First-principles data

Task: estimate the HSE06+rVV10 on r2SCAN+rVV10 geometries result for one V atom on a free-standing pristine MoS2 monolayer with the trigonal prismatic 1H structure (remark: not checked against measurements; assumes that the spin changes freely).
Answer: barrier to pass through the sheet from where it lands 2.48 eV